Calculated properties

r2SCAN meta-GGA run on Al₅Co₆Mn (space group Cmmm) finished: states at the Fermi level = 0.37 per eV per atom
r2SCAN meta-GGA run on Cu₆Ca₂As₅ (space group I4/mmm) finished: states at the Fermi level = 0.22 per eV per atom
r2SCAN meta-GGA run on Rh5Cu2GaB2 (space group P4/mbm) finished: states at the Fermi level = 0.50 per eV per atom
r2SCAN meta-GGA run on Mg2Zn2Al (space group P4/mbm) finished: states at the Fermi level = 0.34 per eV per atom
r2SCAN meta-GGA run on Sc3Cu3Ge2Si (space group P-62m) finished: states at the Fermi level = 0.15 per eV per atom
r2SCAN meta-GGA run on Pt2CdGe (space group Pmmn) finished: states at the Fermi level = 0.28 per eV per atom
r2SCAN meta-GGA run on Cu₄La₃Sb₄O₂ (space group I4/mmm) finished: states at the Fermi level = 0.24 per eV per atom
r2SCAN meta-GGA run on RhHf₂Ge₂ (space group P4/mbm) finished: states at the Fermi level = 0.40 per eV per atom
r2SCAN meta-GGA run on Sr2Ag3Ga5 (space group P-4m2) finished: states at the Fermi level = 0.34 per eV per atom
r2SCAN meta-GGA run on Co₂ErGe₂ (space group I4/mmm) finished: states at the Fermi level = 0.47 per eV per atom
r2SCAN meta-GGA run on Ir₃Ru₃W₂ (space group Pm) finished: states at the Fermi level = 0.41 per eV per atom
r2SCAN meta-GGA run on FeMnGe (space group P6̄2m) finished: states at the Fermi level = 0.61 per eV per atom